{"formula": "the reaction Hf(HF)NF* → HfNF* + HF* on Hf/N-terminated HfN(100)", "xc": "rev-vdW-DF2", "remark": "freeing the products takes more than this barrier; a reactant or product has no intact minimum", "length of the breaking Hf-F bond in the transition state [Å]": 3.28, "imaginary frequency of the transition state (magnitude, rigid slab) [1/cm]": 63, "net QTAIM charge on the adsorbate in the transition state [e]": -0.96, "ΔE_ZPE‡ for the forward reaction [eV]": 0.00}